First-principles data

Within DFT (r2SCAN), a sheet of W2Mo2Se6TeS (remark: doubtful: it includes the strain energy of another functional's geometry) is found to have an energy of mixing from WMoSe3Te and WMoSe3S as such sheets of -2.829 meV/atom.